First-principles data

The (S_O–H_i) defect complex in alpha-quartz SiO2 (net magnetization 1 μB (q = 0), 0 μB (q = -1), metastable geometry for q = -1) was studied in DD-r2SCAN (remark: one charge is never the lowest (negative U); one vibration describes it poorly; such barriers missed their lab check, and real ones can be far lower), where its classical electron capture barrier at charge 0 from the configuration coordinate diagram equals 0.49 eV, its Marcus barrier height for electron trapping at the defect with charge 0 equals 0.12 eV and its Marcus-theory energy barrier to hole capture, initial charge -1 equals 1.36 eV.
A C atom (bonded to 2 O and C) of intact adsorbed acetic acid on hydroxylated monoclinic (-111) HfO2 with surface densities of 2.3 × 10¹⁴ cm⁻² terminal OH, 2.3 × 10¹⁴ cm⁻² bridging OH and 2.3 × 10¹⁴ cm⁻² H2O (surface coverage 0.76 nm⁻²) was studied in PBEsol ΔSCF on r2SCAN+rVV10 geometries (remark: not checked against measurements; at best metastable, as a reacted form is lower; less sure, as electrons probably drifted into a level that the hole pulls down), where its C 1s CLS vs. the C site with 2 O and one C as bonded neighbors in gas-phase AcOH equals -1.20 eV.